DFT results

Task: estimate the DFT (r2SCAN) result for La2InCuSi2 (space group P-6m2) (on the lattice of La2AgCuSi2).
Answer: density of states within about 0.2 eV of the Fermi energy 0.679 states/eV per atom, unscreened plasma energy averaged over polarisation directions 2.794 eV, Drude plasma frequency for light polarized in the basal plane 3.101 eV, direction-averaged resistivity scaling figure of merit (ρ0λ) 19.02 10⁻¹⁶ Ω m² and basal-plane ρλ 16.59 10⁻¹⁶ Ω m²

Q: What does HISS give for Ca3Pd2 (space group Immm) (remark: doubtful: it relaxed to a cell whose proportions differ from the given one's by over 8%)?
A: The density of states within about 0.2 eV of the Fermi energy is 0.424 states/eV per atom.

Q: What does hybrid DFT (HSE06) give for Ta₃Ru₄Cu (space group #47) (+3% uniaxial strain along [001])?
A: The density of states within about 0.2 eV of the Fermi energy is 0.106 states/eV per atom, the energy difference ΔE with respect to the unstrained lattice is 12.14 meV/atom and the uniaxial stress (tension positive) is 8.642 GPa.

Task: estimate the DFT (PBEsol) result for TaIrCu (space group #44).
Answer: density of states within about 0.2 eV of the Fermi energy 0.511 states/eV per atom, mean Fermi velocity ⟨vF⟩ 4.845 10⁵ m/s, GH 99.32 GPa, Young's modulus E in the Hill approximation 264.2 GPa, unscreened plasma energy averaged over polarisation directions 5.023 eV and direction-averaged resistivity scaling figure of merit (ρ0λ) 10.64 10⁻¹⁶ Ω m²

In experiments on unstrained V2O3 (R-3c), the ordered moment is 1.2 μB (for V).
Q: What does MGGAC give for rhombohedral vanadium trioxide (-1% biaxial strain in the (10-10) plane)?
A: The density of states within about 0.2 eV of the Fermi energy is 0.458 states/eV per atom, the spin polarization P close to the Fermi level is 99.60 % and the maximum site-projected spin moment is 1.890 μB.

Task: estimate the MS-PBEl result for CdZrCu₄ (space group #216).
Answer: density of states within about 0.2 eV of the Fermi energy 0.195 states/eV per atom

Q: What does r2SCAN-L give for SrAgO2 (space group P4/mmm)?
A: The density of states within about 0.2 eV of the Fermi energy is 0.163 states/eV per atom and the mean Fermi velocity ⟨vF⟩ is 7.906 10⁵ m/s.

Q: What does rVV10 give for WSTe (space group #164) (on the lattice of HfSTe)?
A: The density of states within about 0.2 eV of the Fermi energy is 0.572 states/eV per atom.

Task: estimate the DFT-LDA result for YPd₂ZnGa₂ (space group #164).
Answer: density of states within about 0.2 eV of the Fermi energy 0.429 states/eV per atom

Q: What does optB88-vdW give for ZrTi2TaN4 (space group P2/m)?
A: The density of states within about 0.2 eV of the Fermi energy is 0.434 states/eV per atom.

Q: What does AM05 give for zincblende cobalt mononitride (at 12 GPa)?
A: The density of states within about 0.2 eV of the Fermi energy is 0.673 states/eV per atom and the mean Fermi velocity ⟨vF⟩ is 5.235 10⁵ m/s.

Q: What does r2SCAN+SOC give for Au₃Zn₂Al (space group #65) (at 2.5 GPa)?
A: The density of states within about 0.2 eV of the Fermi energy is 0.205 states/eV per atom.

Q: What does rVV10 give for Sn₂BiSbSe₅ (space group #160)?
A: The density of states within about 0.2 eV of the Fermi energy is 0.100 states/eV per atom, the GH is 12.10 GPa, the Young's modulus E in the Hill approximation is 32.49 GPa, the stiffness matrix element C11 is 62.62 GPa, the stiffness matrix element C12 is 29.65 GPa and the stiffness matrix element C13 is 23.70 GPa.

Q: What does hybrid DFT (HSE06) give for Cu5SbTe2 (space group I4/mmm) (on the lattice of Ni5SbTe2)?
A: The density of states within about 0.2 eV of the Fermi energy is 0.292 states/eV per atom.

Task: estimate the rVV10 result for nickel gallium oxide (NiGa₂O₄) (space group #164).
Answer: density of states within about 0.2 eV of the Fermi energy 0.167 states/eV per atom, spin polarization P close to the Fermi level 83.44 %, GH 47.77 GPa, Young's modulus E in the Hill approximation 124.5 GPa, stiffness matrix element C11 243.3 GPa and stiffness matrix element C12 112.8 GPa

Q: What does DFT (r2SCAN) give for ordered CsTaTe₀.₅S₀.₅Se₂ (space group #1) (on the lattice of Cs2V2TeSSe4)?
A: The density of states within about 0.2 eV of the Fermi energy is 0.197 states/eV per atom.